Crystal & Symmetry & Case & Functional & Remark & Result \\
\hline
amorphous mixed oxide of indium, gallium and zinc in the atomic proportions 3:1:1 & - & O atom (bonded to 2 In and 1 Ga; 3.12 Å from the defect) at interstitial H (charge -1; as a hydroxyl; nearest metals Ga at 2.5 Å, In at 2.7 Å, In at 3.0 Å, In at 3.0 Å and In at 3.3 Å) & LAK on r2SCAN geometries & such values missed their lab check; a learned potential made the glass; it may ionize in a larger cell; metals trap two of the electrons, and in HSE06 such forms are almost never as stable as charge +1; includes a lasting rearrangement of the glass & ¹⁷O QCC (C_Q) 2.75 MHz \\
monoclinic ZrO2 of space group P21/c doped with Al at a 6.25% cation-site fraction and F at a 3.12% anion-site fraction & - & cell and ions relaxed to zero stress, single Zr30Al2O62F2 SQS cell & r2SCAN+rVV10 & - & effective coordination number of fluorine 2.4; average bond length of F 2.119 Å \\
clean (110) surface of molybdenum & - & F atom (bonded to N; one of 3 alike) of intact adsorbed NF3, surface concentration Γ = 0.89 nm⁻² & r2SCAN ΔSCF on r2SCAN+rVV10 geometries & not checked against measurements; at best metastable, as a reacted form is lower & F 1s binding energy plus the adsorbate-free surface's work function minus the 1s binding energy of F bonded to N in gaseous NF3 -4.13 eV; initial-state F 1s chemical shift referenced to N-bonded F in the free NF3 molecule, after adding the surface's pre-adsorption work function 0.50 eV; final-state effect on the F 1s core-electron binding energy shift from F bonded to N in gaseous NF3, with energy scales aligned by adding the adsorbate-free surface's work function -4.63 eV \\
single Cu atom adsorbed on Ta(100) & - & - & PBEsol & the same calculation in r2SCAN+rVV10 missed its lab check on metal adatoms & adatom adsorption energy E_ads (gas-phase atom as zero, negative if bound) -3.992 eV \\
(2×1) phase of H-covered Si(001) & - & band of the bend of GeH bonded to B, Ge and two Si (2 modes per cell) at the reacting site after the step BH3(g) + H* → BH2* + H2(g) (at a surface Ge atom next to Ge), cell area 2.4 nm² & r2SCAN+rVV10 & not checked against measurements; this method's intensities are noisy on Si and Ge, and weak ones by twofold or more; the product may have lower forms & surface-normal component of the infrared intensity per cell 0.8 km/mol \\
Si–N bond cleavage by aqueous H2PO4⁻ in the silicon nitride cluster model Si(NH2)3-N(SiH3)2 & - & 3 additional explicit water molecules, 1 M etchant, associative mechanism & PBE0-D3(BJ)/SMD//B3LYP-D4 & this method missed its lab check; probably overstates the barrier, as another protonated group would leave first; ωB97M-V's Si-N barriers are far below those from measured etch rates & free energy of activation ΔG_act (25 °C, max. rise from reactants or any prior minimum, even off-path) 55.2 kJ mol⁻¹; log₁₀(k_TST/s⁻¹) per bond (25 °C, [etchant] = 1 M) 3.1 \\
clean (10-10) facet of wurtzite-structure ZnO & - & ligand transfer O* + Hacnac → O-H* + acnac* (acnac = 4-iminopent-2-en-2-olate), which hands acnac to a top Zn atom (originally bonded to 3 O), 1.34 nm² surface cell & rev-vdW-DF2//r2SCAN+rVV10 & not checked against measurements & activation energy from the adsorbed state 0.23 eV; ΔETS (relative to the separated reactants) -1.33 eV; reverse barrier 0.02 eV \\
aqueous conversion of [As(C3H2O4)(OH)4]⁻ (trigonal bipyramidal, singlet, ligand bound by 1 carboxyl O) to [AsO2(C3H3O4)(OH)]⁻ (tetrahedral, singlet, ligand bound by 1 carboxyl O, protonated at carboxyl O) & - & balanced by liquid water; ligand, in any protonation state: malonate & LC-ωPBE-D3(BJ)/SMD//B3LYP-D4 with no outer waters & not checked against measurements & standard Gibbs free energy change at 25 °C 4.4 kJ mol⁻¹ \\
hydroxylated α-Al2O3(0001), with 15.3 bridging OH per nm² & - & band of the skeletal bend at Al bonded to six O (mixed with the Hf-O stretch of O bonded to two Al and Hf; Al-O stretch of O bonded to two Al and Hf; one mode per cell) at the reacting site after the step O-H* + HfCl4 → O-HfCl3* + HCl, 1.4 nm² cell & rev-vdW-DF2 & not checked against measurements; the product may have lower forms & surface-normal component of the infrared intensity per cell 110 km/mol \\
bulk solid HfF4 & C2/c & etch reaction HfF4(s) + Htfac(g) → HfF3(tfac)(g) + HF(g) (tfac = trifluoroacetylacetonate) & ωB97M-V//r2SCAN+rVV10 & only r2SCAN+rVV10 has a lab check's verdict & overall reaction energy per removed atom 2.50 eV \\
non-crystalline In-Zn oxide of metal composition In:Zn = 1:3 & - & O atom (bonded to 1 In and 3 Zn; 3.01 Å from the defect) at an O vacancy (charge 0; the missing O was bonded to 2 In and 2 Zn; nearest metals In at 1.7 Å, Zn at 2.3 Å, In at 2.5 Å, Zn at 2.6 Å and Zn at 3.1 Å) & r²SCAN & not checked against measurements; a learned potential made the glass; it may ionize in a larger cell; includes a lasting rearrangement of the glass; with the core hole its sign may differ & initial-state ΔBE(O 1s) vs. the O mean in the defect-free film -0.47 eV; O 1s binding energy shift in the initial-state approximation, relative to the same atom without the defect -0.27 eV \\
gas-phase dissociation AlMe3(NMe3) → AlMe3 + NMe3 & - & - & r2SCAN-D4//ωB97X-D3(BJ) & not checked against measurements & 0 K bond dissociation energy 1.16 eV \\
Pd on Pt's site in free-standing monolayer 1T-PtSe2 & - & - & HSE06 & - & stable charge state at midgap Fermi level 0.00 e; maximum stable charge state 0.00 e; most negative thermodynamically stable charge -1 e \\
gas-phase dissociative ionization e⁻ + Ga(Me-amd) → Ga⁺ + Me-amd + 2 e⁻ & - & Me-amd: N,N'-dimethylacetamidinato & r2SCAN-D4//ωB97X-D3(BJ) & not checked against measurements & thermodynamic threshold (T = 0 K) 9.70 eV \\
InGaZnO4 (amorphous) & - & Ga atom (bonded to 4 O; 3.75 Å from the defect) at an O vacancy holding one H (charge -1; as H on metal; the missing O was bonded to 2 Ga and 1 Zn; nearest metals Ga at 1.6 Å, Zn at 1.6 Å, Ga at 1.9 Å, Zn at 3.6 Å and Ga at 3.8 Å) & HSE06 on r2SCAN geometries & such values missed their lab check; a learned potential made the glass; metals trap two of the electrons, and in HSE06 such forms are almost never as stable as charge +1; includes a lasting rearrangement of the glass & quadrupole interaction constant C_Q of the ⁷¹Ga nucleus 12.0 MHz \\
Sr2PbGe2 & Cmmm, #65 & structure optimized with r2SCAN, axes chosen so that b > c > a & r2SCAN with spin–orbit coupling & - & Sharvin conductance per unit area through the (001) plane 0.262 ×10¹⁵ S/m²; Sharvin conductance per unit area through the (100) plane 0.298 ×10¹⁵ S/m²; Sharvin conductance per unit area through the (010) plane 0.204 ×10¹⁵ S/m²; Sharvin conductance per unit area through the (110) plane 0.302 ×10¹⁵ S/m²; Sharvin conductance per unit area through the (101) plane 0.313 ×10¹⁵ S/m²; Sharvin conductance per unit area through the (011) plane 0.268 ×10¹⁵ S/m² \\